TM gives a neutral missing Mg atom in ordered Mg$_{0.25}$Cd$_{0.75}$O in Cmmm, #65 (32-atom host supercell, chemical potentials taken from the elemental phases) a formation energy E$_{f}$ of 6.88 eV.

LDA gives a neutral Sc-on-K antisite in K2ScRuO6 in Fm-3m (40-atom cell, from the pure elements) (remark: doubtful: it includes the strain energy of another functional's geometry) a formation energy E$_{f}$ of -4.42 eV.

r²SCAN+SOC predicts that a neutral Ge vacancy (next to 3 Ge, 3 Mo, 2 Si and 2 W) in WMoSiGe3 in Cm (36-atom cell, from the pure elements) (remark: doubtful: it includes the strain energy of another functional's geometry) has a formation energy E$_{f}$ of 1.52 eV.

r2SCAN predicts that neutral antisite La on the Ag sublattice in La$_{5}$Ag$_{2}$Zn in I4/mcm, #140 (32-atom host supercell, chemical potentials taken from the elemental phases) has a formation energy E$_{f}$ of 0.69 eV.

r2SCAN predicts that a neutral missing Bi atom in Pt$_{2}$BiSb in P$\bar{6}$m2, #187 (32-atom host supercell, chemical potentials taken from the elemental phases) has a formation energy E$_{f}$ of 1.83 eV.

MACE-MPA-0 (machine-learned potential) gives a neutral Ta vacancy in TaRhCoZn in I-4m2 (32-atom cell, from the pure elements) a formation energy E$_{f}$ of 2.85 eV.

LDA gives a neutral In vacancy (4-fold site) in MgIn5Se8 in I-4m2 (28-atom cell, from the pure elements) (remark: doubtful: it includes the strain energy of another functional's geometry) a formation energy E$_{f}$ of 1.35 eV.

PBEsol predicts that a neutral Al vacancy (12-fold site) in MgPtAl5 in P4/mmm (28-atom cell, from the pure elements) (remark: doubtful) has a formation energy E$_{f}$ of 1.49 eV.

HSE06 gives a neutral Au-on-Ca antisite in Ca2Pd3AuGa4 in P-4m2 (30-atom cell, from the pure elements) (remark: doubtful: it includes the strain energy of another functional's geometry) a formation energy E$_{f}$ of 2.34 eV.

PBEsol gives a neutral missing O atom (4-fold site) in LiRuBi$_{2}$O$_{6}$ in P2$_{1}$/c, #14 (40-atom host supercell, chemical potentials taken from the elemental phases) (remark: not the ground state) a formation energy E$_{f}$ of 2.93 eV.

PBEsol predicts that a neutral Zr vacancy in Zr3MnAl3Si2 in P-62m (27-atom cell, from the pure elements) has a formation energy E$_{f}$ of 3.20 eV.

HSE06 predicts that a neutral Ta-on-Rh antisite in TaV5Rh2 in P-4m2 (32-atom cell, from the pure elements) (remark: doubtful: it includes the strain energy of another functional's geometry) has a formation energy E$_{f}$ of 2.12 eV.

PBEsol predicts that a neutral missing Pt atom (site 2 of 3) in Pt$_{5}$Sn in Cmmm, #65 (Sn-rich case, periodic cell with 36 atoms) has a formation energy E$_{f}$ of 0.68 eV.

r²SCAN+SOC predicts that a neutral Zn vacancy (site 1 of 2) in PtCu3Zn4 in Pmma (32-atom cell, from the pure elements) (remark: doubtful: it includes the strain energy of another functional's geometry) has a formation energy E$_{f}$ of 1.32 eV.

rMS-RPBEl gives a neutral missing P atom in Al$_{7}$P$_{2}$As$_{5}$ in Imm2, #44 (28-atom host supercell, chemical potentials taken from the elemental phases) (remark: doubtful: it includes the strain energy of another functional's geometry) a formation energy E$_{f}$ of 4.14 eV.

PET-OMAD-S (machine-learned potential) gives a neutral Ge interstitial in Ba$_{3}$Ge$_{2}$Si$_{2}$ in Immm, #71 (35-atom host supercell, chemical potentials taken from the elemental phases) a formation energy E$_{f}$ of 0.89 eV.